Simulation summary

Formula; Space group; Case; Theory; Remark; Result
tetragonal CaZnSi (calcium zinc silicide); I4₁md, no. 109; -; DFT-LDA; -; density of states within about 0.2 eV of the Fermi level 0.470 states/eV per atom
Ti4CN3; Pmmm; -; DFT (PBEsol); without LO-TO splitting; top optical phonon 660 cm⁻¹
Zn4SeS2Te; I-4; -; DFT-LDA; -; hole mass (harmonic mean over directions) 0.285 m_e
cubic AlIn₃N₄ (aluminum indium nitride); P4̄3m, no. 215; same cell size and shape as ScIn₃N₄; HISS; -; lowest optical phonon at the zone centre (negative if imaginary) 134.3 cm⁻¹
triclinic Ba₂Al₃GaO₈ (barium aluminum gallium oxide); P1, no. 1; -; MACE-MPA-0 (machine-learned potential); -; "transverse speed of sound in a polycrystal 3.085 km/s; elastic Debye temperature 408.8 K"
monoclinic SnZn₃Se₂STe; Cm, no. 8; -; SCAN; doubtful: it includes the strain energy of another functional's geometry; energy of formation -0.52 eV per atom
cubic Ti-Ir-Bi compound Ti₆IrBi; Pm3̄, no. 200; +0.5% biaxial strain parallel to (001); r2SCAN+SOC; -; calculated band gap 0.00 eV
tetragonal Ca-Zr-Ga compound CaZrGa; P4/nmm, no. 129; -; DFT (PBEsol); -; "density 4.496 g/cm³; mean distance to the nearest neighbour 2.900 Å; lattice constant a 4.479 Å; lattice constant c 7.400 Å; mean distance from the Zr site to its 4 nearest neighbours 2.799 Å"
InGa4P3Sb2; R3m; +1.5% biaxial strain in the (0001) plane; HSE06 hybrid DFT; -; volume 25.3 Å³ per atom
tetragonal Cd-Au-Al compound CdAu₂Al; P4/mmm, no. 123; -; DFT (PBEsol); -; "density of states within about 0.2 eV of the Fermi level 0.252 states/eV per atom; mean Fermi velocity 11.57 10⁵ m/s; shear modulus (Hill average) 19.40 GPa; Young's modulus (Hill average) 55.32 GPa; elastic constant C11 134.3 GPa; elastic constant C12 123.8 GPa"
tetragonal Ta-Mo-Li compound Ta₂MoLi; P4/mmm, no. 123; -; PET-MAD-S 1.6 (machine-learned potential); without LO-TO splitting; top optical phonon 460 cm⁻¹
hexagonal Y₂O₃; P3̄m1, no. 164; +1.5% uniaxial strain parallel to [11̄00]; PET-MAD-S 1.6 (machine-learned potential); -; "energy relative to the unstrained cell 0.582 meV/atom; uniaxial stress, positive in tension 0.839 GPa"
tetragonal Mo-Cu-Ni compound MoCu₂Ni; P4/mmm, no. 123; same cell size and shape as MoRu₂Ni; BLYP; -; net moment 0.57 μB per atom
monoclinic Ag₂VPO₆; C2/m, no. 12; at a pressure of 8 GPa; DFT (PBEsol); -; static permittivity 14.9
trigonal TiZrSeTe₃; P3m1, no. 156; same cell size and shape as TiMoSeTe₃; r2SCAN+rVV10; -; density of states within about 0.2 eV of the Fermi level 0.395 states/eV per atom
monoclinic NaLiZnPbSe₄; Pc, no. 7; -; vdW-DF3-opt2; -; calculated smallest direct gap 0.628 eV